First-principles data

BeGeAs2 (I-42d, No. 122)
functional: DD-RSH-CAM with spin-orbit coupling
calculated difference between the lowest direct and fundamental band gaps (E_dir − Eg) in DD-RSH-CAM: 0.38 eV

TlIn5S7 (P21/m)
functional: r2SCAN+rVV10
BTE-calculated LTC along the a axis at room temperature using r2SCAN: 0.71 W/(m K)
phonon thermal conductivity along b at room temperature from r²SCAN Boltzmann transport calculations: 1.40 W/(m K)
c-axis lattice thermal conductivity at room temperature from the Boltzmann transport equation with r2SCAN: 0.58 W/(m K)
MFP below which phonons contribute 50% of κ_lat at room temperature (r²SCAN, BTE): 7.9 nm
isotopically pure average lattice thermal conductivity at room temperature (r2SCAN, BTE): 0.90 W/(m K)
four-phonon scattering rate of heat-carrying phonons normalized to their total rate at room temperature (Boltzmann equation, r2SCAN functional): 12.1 %

BiScO4 (I4_1md, No. 109)
functional: r2SCANh
net magnetic moment μ: 0.0 μB/atom

SnAs4O12 (Pbcn, No. 60)
functional: PBE0
bandgap calculated with the PBE0 hybrid functional: 4.95 eV

Mo2O3 (R-3c), temperature: 300, mass of: O, mass: 48.0
functional: Boltzmann equation in r2SCAN, with O's mass set to 48
remark: without scattering by electrons
directionally averaged κL at room temperature from the r2SCAN phonon BTE with one element's mass altered: 24.27 W/(m K)
phonon thermal conductivity κph in the highest-κ direction at room temperature, from the Boltzmann equation with r2SCAN and a modified mass for one element: 29.98 W/(m K)
r2SCAN BTE phonon thermal conductivity κph in the direction of poorest heat conduction at room temperature, with one element assigned a different mass: 21.42 W/(m K)
ratio of κph along the most conductive direction to that along the least conductive at room temperature with one element assigned a different mass (Boltzmann transport, r²SCAN meta-GGA): 1.40
mean phonon thermal conductivity of the isotopically pure crystal at room temperature from the Boltzmann transport equation in r2SCAN, with the mass of one element altered: 26.11 W/(m K)
r2SCAN phonon thermal conductivity in the a direction at room temperature from Boltzmann transport theory with one element's mass artificially altered: 21.42 W/(m K)

LiZn2F5 (C2/c)
functional: HSE06
calculated energy gap: 6.8 eV

Ti6Rh7Ga16 (Fm-3m)
functional: r²SCAN
volume per atom: 15 Å^3/atom

Pt2Ge3 (P-4c2, No. 116)
functional: HSE06 with spin-orbit coupling
magnitude of the HSE06 energy of the closest Weyl/Dirac node relative to the Fermi level: 0.08 eV
smallest band gap on a k-space sphere around the Weyl or Dirac node closest to the Fermi level (HSE06): 0.019 eV
log10 of the conduction electron concentration in cm⁻³ at room temperature (HSE06): 21.31

Sr4As2O (I4/mmm, No. 139)
functional: PBEsol
D_calc: 4.59 g/cc
ΔE vs. competing phases: -35 meV/atom

orthorhombic CZGS
functional: r²SCAN
modulus of rigidity: 37 GPa
tensile modulus: 97 GPa

SrMgIn2 (Pnma)
functional: r2SCAN+rVV10, with independent particles
thin-film extinction coefficient (k) at λ = 193 nm: 1.57
film refractive index at 193 nm: 0.59
layer thickness d (OD = 3, λ = 193 nm): 75 nm

Cd3BeTe4 (I-42m)
functional: r2SCAN+rVV10
D_calc: 5.73 g/cc
ΔE vs. competing phases: 15 meV/atom
cohesive energy of the solid: 2.72 eV per atom

Ba3Al3NbSi2O14 (P321)
functional: Boltzmann equation in r2SCAN
r2SCAN BTE coherent share of κ_lat at room temperature: 14.02 %
anisotropy factor κ_lat(max)/κ_lat(min) at room temperature from the BTE with the r2SCAN meta-GGA: 1.40
lowest directional κL at room temperature (r2SCAN): 3.18 W/(m K)
mean relative spectral width of the phonon modes at room temperature from Boltzmann transport theory at the r²SCAN level: 1.93 %
average κL at room temperature (BTE, r2SCAN): 3.61 W/(m K)

Sc5BiSb4 (C2/m)
functional: r²SCAN
compression modulus: 69 GPa

NaErTi2O6 (Pmn2_1, No. 31)
functional: r2SCAN+rVV10
compression modulus: 186 GPa

Sc3CoSi2 (Pnma)
functional: r²SCAN
modulus of rigidity: 51 GPa
tensile modulus: 128 GPa

Re4As5S4 (F-43m, No. 216)
functional: r²SCAN
compression modulus: 103 GPa

NbCoGe (F-43m, No. 216)
functional: r²SCAN
modulus of rigidity: 108 GPa
tensile modulus: 274 GPa

TiSCl (Pmmn, No. 59)
functional: r2SCAN+rVV10
b-axis plasma energy ħω_p: 1.14 eV
c-axis plasma energy ħω_p: 0.25 eV
maximum plasma frequency over all directions: 2.76 eV

KCuTe (P6_3/mmc, No. 194)
functional: AMSET without the carriers' screening of phonons (r2SCAN's bands fitted to HSE06's, with spin-orbit coupling)
polar optical phonon (POP) fraction of intrinsic electron scattering at 600 K: 97 %
n-type power factor anisotropy at 600 K (AMSET, best-axis peak over worst-axis value at the same doping): 1.8
n-type PF_max at 600 K (AMSET, best axis): 4.5 μW/(cm K²)
electrical conductivity σ calculated with AMSET for 10¹⁹ cm⁻³ electron doping at 600 K: 105 S/cm
AMSET carrier mobility at an n-type doping level of 10¹⁹ cm⁻³ and T = 600 K: 66 cm²/(V s)

CuCd2AlSe2S2 (Cm)
functional: Boltzmann equation in r2SCAN+rVV10
r2SCAN BTE coherent share of κ_lat at room temperature: 3.32 %
anisotropy factor κ_lat(max)/κ_lat(min) at room temperature from the BTE with the r2SCAN meta-GGA: 3.37
lowest principal lattice thermal conductivity at room temperature from the phonon Boltzmann equation with r2SCAN force constants: 1.08 W/(m K)
mean relative spectral width of the phonon modes at room temperature from Boltzmann transport theory at the r²SCAN level: 2.49 %
average κL at room temperature (BTE, r2SCAN): 2.22 W/(m K)

Ga5P3Te3 (Cm, No. 8)
functional: r²SCAN
compression modulus: 56 GPa

Ga2Ge4O10(O2) (P-1)
functional: a fit to the RPA's screening (on r2SCAN's bands)
screening parameter μ: 1.36 Å⁻¹

ScPtCu2 (Pmmn, No. 59)
functional: r²SCAN
calculated energy gap: 0.0 eV